Computed values

With HSE06 hybrid DFT, we obtain for Mg at the Si position neighboring Sc at the Si position in 4H-SiC (4H polytype, charge +1, spin 2, on the hexagonal site of Si and the quasi-cubic site of Si, about Cs symmetry, nucleus: Sc with 5 C at 2.09 to 2.87 Å, part of the defect, 2.16 Å from the atom with the most spin) (remark: transition-metal guests' couplings missed their lab check; the ground state is unsure) a scandium-45 isotropic hyperfine constant of 25.0 MHz and a b(⁴⁵Sc) (where A∥ = a + 2b) of 7.77 MHz.